| crystal | system | theory | remark | result |
|---|---|---|---|---|
| amorphous InGaZnO4 of low density (5.53 g/cm³) | O atom (bonded to 2 In and 3 Zn; 3.65 Å from the defect) at interstitial H (charge -1; as H on metal; nearest metals In at 1.8 Å, In at 2.0 Å, In at 3.3 Å, Zn at 3.4 Å and Ga at 3.4 Å) | LAK on r²SCAN geometries | such values missed their lab check; a learned potential made the glass; usually not the lowest form at this charge | ¹⁷O quadrupolar coupling constant C_Q -1.57 MHz |
| methylated amorphous SiO2 (a model of SiOCH), with 2.8 Si-CH3 and 1.4 OH per nm² | reaction O-H* + Ru(EtCp)2 → O-Ru(EtCp)* + EtCpH (Ru(EtCp)2 = bis(ethylcyclopentadienyl)ruthenium) at a full inhibitor layer of butyl(dimethylamino)dimethylsilane (bound by SiMe2(nBu)(NMe2) + H* → SiC6H15* + C2H7N; 0.7 per nm²), 1.45 nm² cell, gas at 10 Pa | transition-state theory on HSE06-D3(BJ)//r²SCAN+rVV10 | not checked against measurements; one patch of a glass that a learned potential made; the slab may have a lower form; with estimated vibrations | base-10 logarithm of the per-site net rate in s⁻¹ at 150 °C, assuming no competing reactions -28.7; base-10 logarithm of the per-site net rate in s⁻¹ at 250 °C, assuming no competing reactions -22.5; base-10 logarithm of the per-site net rate in s⁻¹ at 350 °C, assuming no competing reactions -18.4 |
| *BHN(C(CH₃)(NCH₃))(CH₃) → *Me-amd + *BH over Ru(0001) | Me-amd: N,N'-dimethylacetamidinate | rev-vdW-DF2 | - | B–N distance in the transition state, breaking bond 2.07 Å; rigid-slab imaginary frequency at the first-order saddle point, given as a positive number 250 1/cm; total net Bader charge of the adsorbed species in the TS geometry -0.28 e; ZPE difference between transition state and initial state -0.03 eV |
| m-hafnium dioxide | hydrogen–tin defect pair (Hᵢ–Sn_Hf), charge -1, atom: O with 2 Hf at 2.04 to 2.08 Å and 1 Sn at 2.15 Å, 2.1 Å from the defect | PBEsol ΔSCF on r²SCAN geometries | such values missed their lab check | oxygen 1s core-electron binding energy minus its value at the same site in the defect-free lattice -0.42 eV; ΔE_B(O 1s) relative to the perfect-crystal O site average -0.65 eV |